When gaseous SiHCl3 (name: trichlorosilane (TCS)) is calculated with ωB97M-V without VV10//ωB97X-D3(BJ), the dipole moment is 0.79 D and the mean static electronic polarizability is 9.76 Å³.
When a Si vacancy defect (VSi) in dipalladium silicide (P-62m) (Si 2c site) is calculated with PBEsol + defect scattering theory (remark: not checked against measurements; the crystal distorts easily, so it may depend on the cell; a host atom left its site as it relaxed; may depend on the cell's size), the residual resistivity in the dilute limit (averaged over directions) is 51.7 μΩ cm per at.%.
We ran B2GP-PLYP-D3(BJ)//ωB97X-D3(BJ) on dissociative electron capture by gaseous SbCl4 to give SbCl3 + Cl⁻ (remark: not checked against measurements) and found that its thermochemical threshold energy at 0 K is -2.65 eV.
We ran r²SCAN+rVV10 on benzene adsorbed on β-Si3N4(0001) with 6.0 F and 6.0 NH per nm² (undissociated, 0.67 molecules/nm²) and found that its net Bader charge on the adsorbate is 0.04 e and its vacuum level shift on adsorption is -0.09 eV.
We ran r²SCAN+rVV10 on adsorption structure of CF4 on bare, non-hydroxylated m-HfO2(-111) (undissociated, 0.76 molecules/nm²) and found that its shortest bond from adsorbate F to surface Hf is 2.62 Å and its largest change in C-F bond length on adsorption is 0.021 Å.
When the reaction SiO* → O* + Si* on Si-terminated MnP-type RhSi(011) (axes b < a < c) is calculated with harmonic transition-state theory on optB88-vdW//rev-vdW-DF2 (remark: the same calculation in rev-vdW-DF2 missed its lab check on barriers), the log10 of the forward rate constant in s⁻¹ (200 °C) is -0.1, the log10 of the forward rate constant in s⁻¹ (300 °C) is 2.2, the log10 of the forward rate constant in s⁻¹ (400 °C) is 3.9, the log10 of the backward rate constant in s⁻¹ (300 °C, per site at unit coverages) is 12.7 and the log10 of the reaction probability per collision from the gas (300 °C) is 0.0.
When an O atom (bonded to 1 In and 3 Zn; 3.01 Å from the defect) at an O vacancy holding one H (charge +1; as H on metal; the missing O was bonded to 4 Zn; nearest metals Zn at 2.0 Å, Zn at 2.1 Å, Zn at 2.2 Å, Zn at 2.6 Å and Zn at 3.6 Å) in amorphous In-Zn oxide (In:Zn = 1:5) is calculated with HSE06 on r²SCAN geometries (remark: such values missed their lab check; a learned potential made the glass; includes a lasting rearrangement of the glass), the quadrupole coupling C_Q of ¹⁷O is -1.74 MHz.
When Ga on B's site in cubic BAs (F-43m) (with the pure elements as reservoirs) is calculated with r²SCAN with HSE06 band edges (remark: not checked against measurements), the formation energy with Fermi level in mid gap is 1.01 eV and the most stable charge with Fermi level in mid gap is 0.00 e.
We ran r²SCAN+rVV10 on the reaction H(g) + H* → H2(g) (abstraction by a radical) at a surface In atom on H-covered InN(0001) (H on three top atoms in four, 1.30 nm² cell) (remark: not checked against measurements) and found that its reaction energy (from the separated reactants to the separated products) is -2.14 eV, its reaction energy (from the separated reactants to the adsorbed products, before desorption) is -2.30 eV and its desorption energy of the gaseous product is 0.16 eV.
We ran HSE06-D3(BJ)//r²SCAN+rVV10 on the etch step (*O)2SiF2 + HCOOH(g) → (*O)SiF2(OCHO) + *OH (HCOOH breaking the Si-O back bond) on α-quartz SiO2(0001) with 9.7 geminal silanols per nm² (1.44 nm² cell) (remark: r2SCAN+rVV10 missed its lab check on barriers) and found that its activation barrier (from the adsorbed state) is 1.96 eV, its transition-state energy (relative to the separated reactants) is 1.21 eV and its reverse barrier is 0.46 eV.
We ran PBE0-D3(BJ) on gaseous Ga(vinyl)Cl2 and found that its Ga-C distance (centre to ligand) is 1.915 Å, its Ga-Cl distance (centre to ligand) is 2.124 Å, its intrinsic atomic orbital charge on the central Ga is 0.84 e and its Bader charge on the central Ga is 1.50 e.
We ran r2SCAN on a Zn–C defect pair (ZnAl–CAl) in corundum (aluminum(III) oxide) (charge 0, C1 symmetry, local vibrational mode: the 2nd highest of 3) (remark: its lab check passed, but had no case like this) and found that its isotope shift of the harmonic wavenumber (¹³C in place of ¹²C at the defect's C) is -39.0 cm-1.
When an O atom (bonded to 1 In, 1 Ga and 1 Zn at 1.85 to 2.16 Å) in a-InGaZnO4 (low density, 5.24 g/cc) (quenched structure 7, no defects) is calculated with r2SCAN (remark: such values missed their lab check; a learned potential made the glass), the quadrupole coupling C_Q of ¹⁷O is 5.13 MHz and the field-gradient asymmetry η is 0.57.
When a Cl atom (in Cl3MoO; bonded to Mo) of reacted MoOCl4 (split into Cl3MoO (on Mo and O) and Cl (on Mo)) on O(2×1)/Mo(110) with threefold-hollow adsorption at θ_O = 0.5 (0.89 nm⁻² coverage) is calculated with r²SCAN ΔSCF on r²SCAN+rVV10 geometries (remark: not checked against measurements; other products may be lower), the core-level Cl 2p3/2 binding-energy shift (relative to Cl bonded to Mo in gaseous MoOCl4, after adding the adsorbate-free surface's work function) is -3.46 eV, the initial-state part of the Cl 2p3/2 shift (relative to Cl bonded to Mo in gaseous MoOCl4, after adding the adsorbate-free surface's work function) is -1.29 eV and the final-state (screening) part of the Cl 2p3/2 shift (relative to Cl bonded to Mo in gaseous MoOCl4, after adding the adsorbate-free surface's work function) is -2.17 eV.
We ran r²SCAN ΔSCF on r²SCAN+rVV10 geometries on a surface Si atom (bonded to 3 Si, and to S of the adsorbate; 0.5 Å below the adsorbate-free surface's top heavy atom) beside intact adsorbed BuSH on p(2×2) asymmetric-dimer reconstruction of clean Si(100) (0.85 nm⁻² coverage) (remark: its lab check passed, but had no case like this) and found that its core-level Si 2p3/2 binding energy (from the vacuum level of the adsorbate-free surface, calibrated to one measured line) is 104.88 eV, its core-level Si 2p3/2 binding-energy shift (relative to the substrate's own line) is 0.64 eV, its initial-state part of the Si 2p3/2 shift (relative to the substrate's own line) is 0.57 eV and its final-state (screening) part of the Si 2p3/2 shift (relative to the substrate's own line) is 0.07 eV.
When nickel-doped ZrO2 in the polar Pca2_1 phase, Ni on 6.25% of cation sites with compensating V_O on 3.12% of O sites (σ = 0, one Zr30Ni2O62 SQS supercell, coherent polarization reversal with polar/spacer layer exchange) is calculated with PBEsol (remark: the same calculation in r2SCAN+rVV10 missed its lab check; real films switch at far lower fields), the intrinsic coercive field from the path's steepest slope (forward) is 5.4 MV/cm and the intrinsic coercive field from the path's steepest slope (backward) is 4.1 MV/cm.